First-principles data

- single Rh atom on freestanding pristine monolayer 1T-SnS₂, at the transition state for passing through: r²SCAN+rVV10 deformation energy, E_def, of the 2D sheet 4.60 eV
- pair of neutral Mg and Ta atoms in vacuum, lowest electronic state found, relative to the separate atoms: scalar-relativistic r²SCAN (remark: not checked against measurements) V(r = 0.6 Å) 690.8 eV, V(r = 0.7 Å) 399.9 eV, V(r = 0.8 Å) 247.8 eV
- Cl loss from CH₂FCl⁺ to give CH₂F⁺ in the gas phase: ωB97M-V//ωB97X-D3(BJ) (remark: not checked against measurements) dissociation energy at 0 K 1.09 eV
- polar orthorhombic (Pca21) HfO₂ with Gd on 6.25% of the cation sites and compensating vacancies on 1.56% of the O sites, (001) film at -1% biaxial strain, one quasi-random Hf30Gd2O63 cell, single domain, axis 1 the long one and 3 along the polarization as counted from fluorite: r²SCAN+rVV10 (remark: not checked against measurements) stiffness coefficient C11 420 GPa, stiffness coefficient C22 398 GPa, stiffness coefficient C33 404 GPa, stiffness coefficient C23 138 GPa, stiffness coefficient C13 132 GPa, stiffness coefficient C12 176 GPa
- threefold-coordinated Ge with a dangling bond, bonded to two Ge and one Si, near the interface of SiO₂ on strain-relaxed Si₀.₂₅Ge₀.₇₅(001), 0.5 Å into the Si0.25Ge0.75 from interface 2, total charge 0, reaction: Ge• + H2 → Ge-H + H: HSE06 + transition-state theory with a kT/h prefactor (remark: one path at one site in one model; the released atom ends up bonded, not free; this method missed its lab check) log10 of the backward rate constant in s⁻¹, including ZPE correction, at 125 °C 1.0, log10 of the backward rate constant in s⁻¹, including ZPE correction, at 400 °C 6.1
- tetragonal SrTiO3 (I4/mcm), F on O's site, charge +1, on the O site with 2 Ti at 1.96 Å and 4 Sr at 2.67 to 2.85 Å, atom: Ti with 5 O at 1.81 to 1.98 Å and 1 F at 2.11 Å, 2.1 Å from the defect: r2SCAN ground-state Bader charge of Ti 2.27 e, defect-induced change in the Bader charge on titanium -0.02 e
- Hf2Zn (I4/mmm), r2SCAN structure: LAK ρ₀λ product along a (constant mean free path approximation) 10.8 ×10⁻¹⁶ Ω m², c-axis ρ₀λ figure of merit in the constant-mean-free-path approximation 22.8 ×10⁻¹⁶ Ω m², ρλ (constant λ, from direction-averaged σ) 13.1 ×10⁻¹⁶ Ω m²
- gaseous AlCl3(SMe2), name: trichloro(dimethyl sulfide)aluminium: ωB97M-V//ωB97X-D3(BJ) sulfur 3p content of the orbital containing the added electron in the fragmented negative ion 87 %, hydrogen 1s content of the orbital containing the added electron in the fragmented negative ion 5 %, chlorine 3p content of the orbital containing the added electron in the fragmented negative ion 4 %, r_rms of the excess-electron orbital (fragmented anion) 1.6 Å
- silanol-terminated SiO₂ (α-cristobalite, (101) face) with 4.9 single ≡Si–OH sites per nm², N atom (in a molecule with no bond to the surface; bonded to 2 C; accepting an H bond from O) of intact adsorbed 1,2,4-triazole, coverage 0.61 per nm²: PBEsol ΔSCF on r²SCAN+rVV10 geometries (remark: its lab check passed, but had no case like this) binding energy E_b of the nitrogen 1s level with respect to the vacuum level of the surface without adsorbates (calibrated to one measured line) 405.53 eV
- gas-phase dissociative ionization e⁻ + TiCpMe → TiCp + CH3⁺ + 2 e⁻: B2GP-PLYP-D3(BJ)//ωB97X-D3(BJ) (remark: not checked against measurements; a ground state's spin is unsure) thermochemical threshold E_th(0 K) 12.72 eV
- Y–O bond scission in Y(OH)F(H₂O)-OY(OH)₂(H₂O), a molecular model of Y₂O₃, via acidic hydrolysis with H₃O⁺ in water, 3 further explicit waters, etchant at 1 mol/L, hydrolysis: B3LYP-D4/C-PCM (remark: this method missed its lab check; the metal has fewer neighbors than in many solids, so may react far more easily than its film; the metal may hold too few waters; ωB97M-V's barriers on metals are below measured ones; forms with a further bridge, which can be much lower, were left out) increase in Gibbs energy at 25 °C across the pair of points setting the barrier in ωB97M-V 46.8 kJ mol⁻¹
- AlN(0001) with 75% of the surface Al atoms bearing NH₂ and 25% bearing NH₃, MoF6 adsorbed, 1.00 nm² cell, gas at 10 Pa: transition-state theory on optB88-vdW//r²SCAN+rVV10 (remark: not checked against measurements; includes a surface proton's move; the polar slab has an unscreened field) lg θ_eq for molecular adsorption at 250 °C, with no reactions considered -3.5
- gas-phase dissociative ionization e⁻ + InMe3(PH3) → InMe3 + PH3⁺ + 2 e⁻: B2GP-PLYP-D3(BJ)//ωB97X-D3(BJ) (remark: not checked against measurements) thermochemical threshold E_th(0 K) 10.04 eV
- clean W(110) surface, reaction Mo(C6H6)2 → Mo(C6H6)* + C6H6* at a full inhibitor layer of butanethiol (bound by BuSH → C4H9* + S* + ½ H2; 2.7 per nm²), 1.48 nm² cell: optB88-vdW//r²SCAN+rVV10 (remark: not checked against measurements; a structure isn't fully relaxed; from a constrained structure, not a true saddle; the inhibitors move aside, over an unknown barrier) transition-state level, with the zero of energy at the separated reactants 1.20 eV, shift of the transition-state energy by the inhibitor, inhibited less uninhibited surface, each at its best site 3.98 eV
- molybdenum (No. 229), randomly distributed N interstitials, 6.0 per 100 lattice sites: PBEsol shortest N–N distance 2.78 Å, closest N···Mo contact 1.92 Å, shortest Mo–Mo distance 2.45 Å
- reaction 4 AlH3(N(CH3)3)(g) + NiCp(NO)(g) → NiAl3(s) + AlCp(g) + 4 N(CH3)3(g) + 7/2 H2(g) + NH3(g) + H2O(g): optB88-vdW//rev-vdW-DF2 (remark: this method missed its lab check, putting depositions too far uphill) reaction energy without zero-point or thermal corrections -3.36 eV, ΔG_rxn (200 °C, each gas at 1 bar) -6.44 eV, ΔG_rxn (300 °C, each gas at 1 bar) -7.12 eV, ΔG_rxn (400 °C, each gas at 1 bar) -7.79 eV
- amorphous Al2O3 with 7.2 OH per nm², surface O atom (bonded to H and 2 Al; donating an H bond to Cl; 2.4 Å below the adsorbate-free surface's top heavy atom) beside intact adsorbed AlMe2Cl, coverage 0.90 per nm²: r²SCAN ΔSCF on r²SCAN+rVV10 geometries (remark: its lab check passed, but had no case like this; one small patch, and a learned potential made the glass; the surface is metastable, as it has a lower form; a bond of the surface opens) binding energy E_b of the oxygen 1s level with respect to the vacuum level of the surface without adsorbates (calibrated to one measured line) 538.35 eV, XPS chemical shift of O 1s from the substrate component 2.32 eV, O 1s initial-state shift vs. the substrate line 1.68 eV, final-state contribution to the O 1s core-level shift relative to the substrate peak 0.64 eV
- metallic rhodium (No. 225), freestanding (111) thin film (t = 0.22 nm), 1 atomic layer: PBEsol on rescaled r²SCAN geometries DOS at E_F 2.12 states/(eV atom)
- clean Pt(111) surface, reaction MoCl5 → MoCl4* + Cl* at a full inhibitor layer of acetic acid (bound by AcOH → C2H3O2* + ½ H2; 7.2 per nm²), 1.67 nm² cell: r²SCAN+rVV10 (remark: a surface atom is drawn up, over an unknown barrier; an inhibitor lifts off the surface, over an unknown barrier; an unconfirmed saddle; includes a rearrangement of the surface; the inhibitors move aside, over an unknown barrier) Mo–Cl distance between the reacting atoms in the transition state 3.12 Å, Mo–Pt distance between the reacting atoms in the transition state 3.83 Å, Cl–Pt distance between the reacting atoms in the transition state 3.61 Å
- the gas-phase dissociation RhCp(C2Me2) → RhCp + MeC≡CMe, C2Me2: 2-butyne: r²SCAN-D4//ωB97X-D3(BJ) (remark: not checked against measurements) bond dissociation energy D_0 2.89 eV
- amorphous InGaZnO₄ quenched at 270 K/ps, Ga atom (bonded to 4 O; 3.24 Å from the defect) at interstitial H (charge -1; as H on metal; nearest metals Ga at 1.6 Å, Ga at 2.3 Å, In at 2.5 Å, Ga at 3.0 Å and Ga at 3.2 Å): r2SCAN (remark: not checked against measurements; a learned potential made the glass; usually not the lowest form at this charge; without the cell's charged background, about 0.2 eV higher per unit of positive charge; with the core hole its sign may differ) Ga 1s XPS binding energy shift (initial-state approximation) referenced to the mean of all Ga sites in the defect-free film -0.01 eV, initial-state ΔBE(Ga 1s) vs. the same atom without the defect -0.28 eV
- single missing O atom in a stack of amorphous Al₂O₃ between two W(110) electrodes, 7.2 Å from the electrode's outer plane at interface 1, in the amorphous Al2O3, at a site bonded to 3 Al, 8.8×10¹³ per cm²: r2SCAN (remark: one site in one model; not checked against measurements) formation energy with the electron reservoir at the electrode Fermi level and O₂ molecules as the atomic reservoir 6.64 eV, O scavenging energy, site to electrode interstitial (negative if favorable) 6.95 eV
- beta-Si3N4 (P63/m), interstitial Fe, charge +1, 3 unpaired electrons, no free-carrier scattering, 1e20 defects/cm³, averaged over directions: HSE06 (partly with r²SCAN force constants) + T-matrix and Boltzmann transport (remark: the same calculation in r2SCAN missed its lab check on dopants that give free carriers; the defect's scattering is probably a little low; leaves out scattering by the defect's spin or reorientation; this method makes the pure crystal's conductivity far too high) 1/κ_defective − 1/κ_pristine at 300 K 2.0 m K/kW
- diffusion of the Ni vacancy along the Σ3 (111)[1-10] symmetric tilt grain boundary in fluorite NiSi2: RPBE (remark: not checked against measurements) E_m along [1-10] 1.45 eV, E_m along [11-2] 1.45 eV, migration barrier along the easiest direction, referenced to bulk -0.40 eV, migration barrier in the easiest direction minus the bulk's, plus the segregation energy -0.49 eV
- the gas-phase abstraction IrH(CO)4 + OH → Ir(CO)4 + H2O: r²SCAN-D4//ωB97X-D3(BJ) (remark: the same calculation in ωB97M-V missed its lab check on transition metals' reaction enthalpies; strong spin-orbit coupling is left out) molar reaction enthalpy Δ_rH at T = 298 K -185.3 kJ mol⁻¹
- the gas-phase dissociation GaH2(NMe2) → GaH2 + NMe2: ωB97M-V//ωB97X-D3(BJ) (remark: not checked against measurements) bond dissociation energy D_0 3.40 eV
- a-HfO₂ (6.7 OH/nm²), O atom (bonded to C, and to 2 Hf of the surface) of intact adsorbed MeCHO, coverage 0.84 per nm²: r²SCAN ΔSCF on r²SCAN+rVV10 geometries (remark: its lab check passed, but had no case like this; one small patch, and a learned potential made the glass; a bond of the surface opens) binding energy E_b of the oxygen 1s level with respect to the vacuum level of the surface without adsorbates (calibrated to one measured line) 535.92 eV, XPS chemical shift of O 1s from the substrate component 1.57 eV, O 1s initial-state shift vs. the substrate line 0.85 eV, final-state contribution to the O 1s core-level shift relative to the substrate peak 0.72 eV
- gaseous ScCl3(NCMe), NCMe: acetonitrile: PBE0-D3(BJ) molecular dipole moment 9.95 D, E_HOMO -8.29 eV, theoretical HOMO-LUMO energy gap 6.28 eV, zero-point vibrational energy (ZPVE) 132.8 kJ mol⁻¹, S°(298 K) 437 J/(mol K), harmonic frequency of the mode with the highest IR intensity 454 1/cm
- H/Si(100)-(2×1) at 1 ML coverage (one H on each dimerized Si), band of the symmetric C-H stretch of CH3 bonded to C (one mode per cell) at the reacting site after the step Si-H* + Si(nPr)(OMe)3 → Si-Si(nPr)(OMe)2* + MeOH, 1.2 nm² cell: r²SCAN+rVV10 (remark: the product may have lower forms) harm. freq. 3010 1/cm, 0→1 transition wavenumber (Morse oscillator estimate) 2881 1/cm, ω_harm (D in place of H) 2162 1/cm
- Ta on Mo's site beside a vacancy of Se in free-standing monolayer 2H-MoSe2: r²SCAN+rVV10 (remark: a lower bound, as the guest's own compounds aren't counted; not checked against measurements) neutral defect formation energy (Mo-rich, Ta from bcc Ta) 1.46 eV, neutral defect formation energy (Se-rich, Ta from bcc Ta) 0.44 eV
- •Si≡Si3 defect near the HfSiO₄/Si(001) interface, 0.6 Å into the Si from interface 2, the lower (001) face of Si against HfSiO4, Fermi level at the VBM of Si, against H2 molecules: HSE06 (remark: one site in one model; not checked against measurements) E_f from the H-passivated site, q = +1 1.10 eV, E_f from the H-passivated site, q = 0 1.19 eV, E_f from the H-passivated site, q = -1 2.04 eV
- first transition state of Al-O bond breaking in the aqueous etching of Al₂O₃ by HCl (modeled with the Al(OH)₂(H₂O)-OAl(OH)₂(H₂O) cluster), 3 further explicit waters, etchant at 1 mol/L, its parts already together, a path on which the metal first binds the new group; at this point: Al-Cl forms: B3LYP-D4/C-PCM Al–O distance to the leaving group 1.814 Å, modulus of the imaginary frequency ω_i 61 1/cm, Al···Cl distance for the bond being formed 3.003 Å, angle θ between the incipient bond and the bond to the leaving group (LG) 72 deg